Calculated properties

one adsorbed Fe atom on an Ru(101̄0) substrate by transition-state theory on PBEsol (remark: the same calculation in r2SCAN+rVV10 missed its lab check on barriers; the saddle is unconfirmed) → hop frequency per pathway in the easiest direction at 25 °C 1.3e+08 s⁻¹, hop frequency per pathway in the easiest direction at 100 °C 1.2e+09 s⁻¹, hop frequency per pathway in the easiest direction at 250 °C 1.5e+10 s⁻¹, hop frequency per pathway in the easiest direction at 400 °C 6.4e+10 s⁻¹
single Cr adatom on Cl-terminated Si(111) (one Cl per surface Si atom) by transition-state theory on rev-vdW-DF2 with r2SCAN+rVV10's prefactor (remark: the same calculation in r2SCAN+rVV10 missed its lab check on barriers; the adatom is metastable, as it's lower once it enters or rearranges the surface) → hop frequency per pathway in the easiest direction at 25 °C 5.8e+10 s⁻¹, hop frequency per pathway in the easiest direction at 100 °C 1.4e+11 s⁻¹
a single Na adatom on W(100) by transition-state theory on r2SCAN+rVV10 (remark: this method missed its lab check on barriers; the slab's magnetism may be an artefact) → hop frequency per pathway in the easiest direction at 25 °C 1.6e+10 s⁻¹, hop frequency per pathway in the easiest direction at 100 °C 4.1e+10 s⁻¹
one adsorbed Co atom on an Ag(110) substrate by transition-state theory on PBEsol with r2SCAN+rVV10's prefactor (remark: the same calculation in r2SCAN+rVV10 missed its lab check on barriers; the adatom is metastable, as it's lower once it enters or rearranges the surface) → hop frequency per pathway in the easiest direction at 25 °C 3.8e+06 s⁻¹, hop frequency per pathway in the easiest direction at 100 °C 5.7e+07 s⁻¹, hop frequency per pathway in the easiest direction at 250 °C 1.2e+09 s⁻¹, hop frequency per pathway in the easiest direction at 400 °C 6.7e+09 s⁻¹
lone Zn ad-atom directly on RuAl(110), with no layer in between by transition-state theory on RPBE with rev-vdW-DF2's prefactor (remark: the same calculation in r2SCAN+rVV10 missed its lab check on barriers) → hop frequency per pathway in the easiest direction at 25 °C 6.3e+08 s⁻¹, hop frequency per pathway in the easiest direction at 100 °C 3.8e+09 s⁻¹, hop frequency per pathway in the easiest direction at 250 °C 3e+10 s⁻¹, hop frequency per pathway in the easiest direction at 400 °C 9.5e+10 s⁻¹
one adsorbed In atom on an Ir(100) substrate by transition-state theory on RPBE with r2SCAN+rVV10's prefactor (remark: the same calculation in r2SCAN+rVV10 missed its lab check on barriers) → hop frequency per pathway in the easiest direction at 25 °C 860000 s⁻¹, hop frequency per pathway in the easiest direction at 100 °C 1.9e+07 s⁻¹, hop frequency per pathway in the easiest direction at 250 °C 6.3e+08 s⁻¹, hop frequency per pathway in the easiest direction at 400 °C 4.4e+09 s⁻¹
isolated Ag adatom on Rh(111) under 1.5% biaxial tensile strain by transition-state theory on r2SCAN+rVV10 with PBEsol's prefactor (remark: not checked against measurements; the slab's magnetism may be an artefact) → hop frequency per pathway in the easiest direction at 25 °C 4e+10 s⁻¹
isolated Ti adatom on Ta(110) under 3% biaxial compressive strain by transition-state theory on RPBE with r2SCAN+rVV10's prefactor (remark: not checked against measurements; functionals disagree on its spin) → hop frequency per pathway in the easiest direction at 25 °C 1.9e+09 s⁻¹, hop frequency per pathway in the easiest direction at 100 °C 7.7e+09 s⁻¹, hop frequency per pathway in the easiest direction at 250 °C 3.7e+10 s⁻¹, hop frequency per pathway in the easiest direction at 400 °C 8.8e+10 s⁻¹
a single Au adatom on Cu(111) under 3% of biaxial compression by transition-state theory on RPBE with r2SCAN+rVV10's prefactor (remark: not checked against measurements; only a scale, as the barrier is under 3 kT) → hop frequency per pathway in the easiest direction at 25 °C 2.1e+11 s⁻¹, hop frequency per pathway in the easiest direction at 100 °C 2.9e+11 s⁻¹, hop frequency per pathway in the easiest direction at 250 °C 4.2e+11 s⁻¹, hop frequency per pathway in the easiest direction at 400 °C 5.2e+11 s⁻¹
isolated Pt adatom on Ti(0001) under 3% biaxial compressive strain by transition-state theory on RPBE with PBEsol's prefactor (remark: not checked against measurements; probably depends on the cell's size; the clean slab's structure differs between functionals) → hop frequency per pathway in the easiest direction at 25 °C 2.2e+08 s⁻¹, hop frequency per pathway in the easiest direction at 100 °C 1.4e+09 s⁻¹, hop frequency per pathway in the easiest direction at 250 °C 1.1e+10 s⁻¹, hop frequency per pathway in the easiest direction at 400 °C 3.5e+10 s⁻¹
lone Hf ad-atom directly on TaC(100), with no layer in between by transition-state theory on RPBE with r2SCAN+rVV10's prefactor (remark: the same calculation in r2SCAN+rVV10 missed its lab check on barriers; only a scale, as the barrier is under 3 kT) → hop frequency per pathway in the easiest direction at 100 °C 4.6e+10 s⁻¹, hop frequency per pathway in the easiest direction at 250 °C 1.1e+11 s⁻¹, hop frequency per pathway in the easiest direction at 400 °C 1.7e+11 s⁻¹
single Cu adatom on the Al(111) surface whose outermost layer is one-quarter Ta by transition-state theory on PBEsol with r2SCAN+rVV10's prefactor (remark: not checked against measurements; the adatom is metastable, as it's lower once it enters or rearranges the surface; the added element's arrangement is assumed) → hop frequency per pathway in the easiest direction at 25 °C 2.2e+07 s⁻¹, hop frequency per pathway in the easiest direction at 100 °C 2.1e+08 s⁻¹, hop frequency per pathway in the easiest direction at 250 °C 2.8e+09 s⁻¹, hop frequency per pathway in the easiest direction at 400 °C 1.2e+10 s⁻¹
one adsorbed H atom on an Au(100) substrate by transition-state theory on PBEsol with r2SCAN+rVV10's prefactor (remark: the same calculation in r2SCAN+rVV10 missed its lab check on barriers) → hop frequency per pathway in the easiest direction at 25 °C 1.4e+10 s⁻¹, hop frequency per pathway in the easiest direction at 100 °C 5.9e+10 s⁻¹, hop frequency per pathway in the easiest direction at 250 °C 3.2e+11 s⁻¹, hop frequency per pathway in the easiest direction at 400 °C 8.3e+11 s⁻¹
isolated Ir adatom on single-layer MoSe₂ by transition-state theory on PBEsol with r2SCAN+rVV10's prefactor (remark: the same calculation in r2SCAN+rVV10 missed its lab check on barriers) → hop frequency per pathway in the easiest direction at 25 °C 5.7e-09 s⁻¹, hop frequency per pathway in the easiest direction at 100 °C 0.00010 s⁻¹, hop frequency per pathway in the easiest direction at 250 °C 7.3 s⁻¹, hop frequency per pathway in the easiest direction at 400 °C 3600 s⁻¹
a single Na adatom on monolayer 1T-PtSe2 by transition-state theory on rev-vdW-DF2 with r2SCAN+rVV10's prefactor (remark: the same calculation in r2SCAN+rVV10 missed its lab check on barriers; only a scale, as the barrier is under 3 kT) → hop frequency per pathway in the easiest direction at 100 °C 1.4e+11 s⁻¹, hop frequency per pathway in the easiest direction at 250 °C 3.2e+11 s⁻¹, hop frequency per pathway in the easiest direction at 400 °C 5.1e+11 s⁻¹
single platinum adatom supported on monolayer HfSe₂ in the 1T phase by transition-state theory on HSE06//r2SCAN+rVV10 with r2SCAN+rVV10's prefactor (remark: the same calculation in r2SCAN+rVV10 missed its lab check on barriers) → hop frequency per pathway in the easiest direction at 25 °C 44 s⁻¹, hop frequency per pathway in the easiest direction at 100 °C 6200 s⁻¹, hop frequency per pathway in the easiest direction at 250 °C 1.8e+06 s⁻¹, hop frequency per pathway in the easiest direction at 400 °C 4e+07 s⁻¹
a single Na adatom on bare GaN(10-10) by transition-state theory on r2SCAN+rVV10 (remark: this method missed its lab check on barriers; may depend on the cell and k-mesh; the prefactor is assumed, and may be tenfold off) → hop frequency per pathway in the easiest direction at 25 °C 6.5e+10 s⁻¹, hop frequency per pathway in the easiest direction at 100 °C 2e+11 s⁻¹
a single Zn adatom on bare NiSi(010), in the setting Pnma, whose b is the shortest axis by transition-state theory on RPBE with r2SCAN+rVV10's prefactor (remark: the same calculation in r2SCAN+rVV10 missed its lab check on barriers; probably depends on the cell's size; the thin slab distorts; the surface is metastable, as it has a lower form) → hop frequency per pathway in the easiest direction at 25 °C 7.3e+07 s⁻¹, hop frequency per pathway in the easiest direction at 100 °C 5.9e+08 s⁻¹, hop frequency per pathway in the easiest direction at 250 °C 6.3e+09 s⁻¹, hop frequency per pathway in the easiest direction at 400 °C 2.4e+10 s⁻¹
a single Cl adatom on Re(0001) by transition-state theory on r2SCAN+rVV10 (remark: this method missed its lab check on barriers) → hop frequency per pathway in the easiest direction at 25 °C 8.4e+07 s⁻¹, hop frequency per pathway in the easiest direction at 100 °C 7.7e+08 s⁻¹, hop frequency per pathway in the easiest direction at 250 °C 9.5e+09 s⁻¹, hop frequency per pathway in the easiest direction at 400 °C 3.8e+10 s⁻¹
a single Al adatom on Mo(110) under 3% of biaxial compression by transition-state theory on PBEsol with r2SCAN+rVV10's prefactor (remark: not checked against measurements) → hop frequency per pathway in the easiest direction at 25 °C 87000 s⁻¹, hop frequency per pathway in the easiest direction at 100 °C 3.1e+06 s⁻¹, hop frequency per pathway in the easiest direction at 250 °C 1.8e+08 s⁻¹, hop frequency per pathway in the easiest direction at 400 °C 1.7e+09 s⁻¹
single W atom adsorbed on a pseudomorphic Ag bilayer on Pt(111) by transition-state theory on RPBE with PBEsol's prefactor (remark: not checked against measurements; the added element's arrangement is assumed; only a scale, as the barrier is under 3 kT) → hop frequency per pathway in the easiest direction at 25 °C 3.5e+11 s⁻¹, hop frequency per pathway in the easiest direction at 100 °C 4.6e+11 s⁻¹, hop frequency per pathway in the easiest direction at 250 °C 6.2e+11 s⁻¹, hop frequency per pathway in the easiest direction at 400 °C 7.4e+11 s⁻¹
a single Rh adatom on monolayer 1T-HfS2 by transition-state theory on r2SCAN+rVV10 (remark: this method missed its lab check on barriers) → hop frequency per pathway in the easiest direction at 25 °C 0.024 s⁻¹, hop frequency per pathway in the easiest direction at 100 °C 17 s⁻¹, hop frequency per pathway in the easiest direction at 250 °C 30000 s⁻¹, hop frequency per pathway in the easiest direction at 400 °C 1.9e+06 s⁻¹
isolated Re adatom on single-layer WS₂ by transition-state theory on rev-vdW-DF2 with r2SCAN+rVV10's prefactor (remark: the same calculation in r2SCAN+rVV10 missed its lab check on barriers; the adatom is metastable, as it's lower once it enters or rearranges the surface; assumes that the spin changes freely along the path) → hop frequency per pathway in the easiest direction at 25 °C 0.00021 s⁻¹, hop frequency per pathway in the easiest direction at 100 °C 0.58 s⁻¹, hop frequency per pathway in the easiest direction at 250 °C 5000 s⁻¹, hop frequency per pathway in the easiest direction at 400 °C 760000 s⁻¹
lone Si ad-atom directly on InAs(110), with no layer in between by transition-state theory on HSE06//r2SCAN+rVV10 with r2SCAN+rVV10's prefactor (remark: the same calculation in r2SCAN+rVV10 missed its lab check on barriers; the adatom is metastable, as it's lower once it enters or rearranges the surface) → hop frequency per pathway in the easiest direction at 25 °C 620 s⁻¹, hop frequency per pathway in the easiest direction at 100 °C 63000 s⁻¹, hop frequency per pathway in the easiest direction at 250 °C 1.2e+07 s⁻¹, hop frequency per pathway in the easiest direction at 400 °C 2.3e+08 s⁻¹